Calculated properties

ordered Ga0.25In0.75As (space group P-3m1, no. 164), strained +3% in shear between [1-100] and [0001] by v2-sregTM (remark: doubtful) => average DOS within approximately ±0.2 eV of the Fermi level 0.387 states/eV per atom
BaHfSb2 (space group R-3m, no. 166) by SCAN => average DOS within approximately ±0.2 eV of the Fermi level 0.196 states/eV per atom, average v_F 5.757 10⁵ m/s
TaTiMo4 (space group P-3m1, no. 164) by r2SCAN meta-GGA => average DOS within approximately ±0.2 eV of the Fermi level 0.750 states/eV per atom, directionally averaged bare plasma frequency 6.373 eV, intraband plasma frequency ω_p (E ∥ ab) 6.342 eV, ω_p ∥ c 6.435 eV, product of resistivity and electron mean free path, averaged over directions 7.578 10⁻¹⁶ Ω m², product of resistivity and electron mean free path in the ab plane 7.694 10⁻¹⁶ Ω m²
TiNb2Si2C5 (space group R3m, no. 160) by r2SCAN-L => average DOS within approximately ±0.2 eV of the Fermi level 0.405 states/eV per atom
Mo3AlNi2 (space group P3m1, no. 156) by r2SCAN meta-GGA => average DOS within approximately ±0.2 eV of the Fermi level 0.884 states/eV per atom
ordered MoGe0.5Si1.5 (space group Pmm2, no. 25), keeping the Ti2GeSi3 lattice by HSE06 hybrid DFT => average DOS within approximately ±0.2 eV of the Fermi level 0.237 states/eV per atom
Hf2Al (space group P-62m) by HSE06 hybrid DFT => average DOS within approximately ±0.2 eV of the Fermi level 0.344 states/eV per atom, isotropic shear modulus μ (Hill approximation) 78.58 GPa, isotropic Young's modulus in the Voigt–Reuss–Hill (VRH) scheme 191.3 GPa, C11 197.7 GPa, C12 51.24 GPa, C13 79.09 GPa
Cu3Ni (space group P63/mmc, no. 194) by DFT-LDA => average DOS within approximately ±0.2 eV of the Fermi level 0.468 states/eV per atom
Sr2Ag (space group Pnnm, no. 58), at a pressure of 2 GPa by r2SCAN meta-GGA => average DOS within approximately ±0.2 eV of the Fermi level 0.689 states/eV per atom
Fe3Sn2Pb (space group P-6m2, no. 187) by r2SCAN meta-GGA => average DOS within approximately ±0.2 eV of the Fermi level 0.505 states/eV per atom, spin polarisation of the electronic states near the Fermi level -16.19 %, maximum local spin moment 2.715 μ_B
Sc2Pd2LiAu (space group Amm2, no. 38) by HSE06 hybrid DFT => average DOS within approximately ±0.2 eV of the Fermi level 0.532 states/eV per atom
HfMoSi (space group Ima2, no. 46) by vdW-DF-C09 => average DOS within approximately ±0.2 eV of the Fermi level 0.567 states/eV per atom
CrB-type ScSi (space group Cmcm) by HSE06 hybrid DFT => average DOS within approximately ±0.2 eV of the Fermi level 0.387 states/eV per atom, average v_F 5.684 10⁵ m/s
Ti2Rh2Co3Ni (space group Fmmm), -1.2% uniaxial strain along [001] by mBEEF => average DOS within approximately ±0.2 eV of the Fermi level 0.748 states/eV per atom
BaCaZn (space group P4/mmm) by DFT-LDA => average DOS within approximately ±0.2 eV of the Fermi level 0.861 states/eV per atom
FeNiAl2 (space group P4/mmm, no. 123) by DFT (PBEsol) => average DOS within approximately ±0.2 eV of the Fermi level 0.564 states/eV per atom, average v_F 3.062 10⁵ m/s
WAs2 (space group C2/m, no. 12), [010] axis strained uniaxially by +1% by DFT-LDA => average DOS within approximately ±0.2 eV of the Fermi level 0.406 states/eV per atom
TiAl (space group P63/mmc) by MS-B86bl => average DOS within approximately ±0.2 eV of the Fermi level 1.058 states/eV per atom, average v_F 3.190 10⁵ m/s
NiSnSb (space group Pmn21, no. 31) by HSE12s => average DOS within approximately ±0.2 eV of the Fermi level 0.266 states/eV per atom
C2GeSi2 (space group R-3m, no. 166) by r2SCAN meta-GGA => average DOS within approximately ±0.2 eV of the Fermi level 0.177 states/eV per atom
Y2ZrInO (space group P4/mmm) by HSEsol+SOC => average DOS within approximately ±0.2 eV of the Fermi level 0.564 states/eV per atom
FrAgCuPo2 (space group I-4m2, no. 119) by HSE06 hybrid DFT => average DOS within approximately ±0.2 eV of the Fermi level 0.327 states/eV per atom
Ru2RhNiAl4 (space group Pmm2, no. 25), [100] axis strained uniaxially by -1% by DFT (PBEsol) => average DOS within approximately ±0.2 eV of the Fermi level 0.238 states/eV per atom, strain energy E_s 1.107 meV atom⁻¹, uniaxial stress σ (positive in tension) -2.736 GPa
RuNiGaMg (space group Pmmm, no. 47) by BEEF-vdW => average DOS within approximately ±0.2 eV of the Fermi level 0.455 states/eV per atom, average v_F 4.421 10⁵ m/s, directionally averaged bare plasma frequency 4.650 eV, product of resistivity and electron mean free path, averaged over directions 12.87 10⁻¹⁶ Ω m²